Computed values

crystal  symmetry  theory  result
monoclinic Pt5Au  C2/m, No. 12  r2SCAN+rVV10  density ρ 21.02 g/cc; energy relative to the most stable decomposition products 27 meV/atom; cohesive energy 5.71 eV per atom; density of states at the Fermi energy 1.40 per eV per atom
orthorhombic Rb2Mg3O4  Ibam, No. 72  r2SCAN  volume per atom 16.2 Å³/atom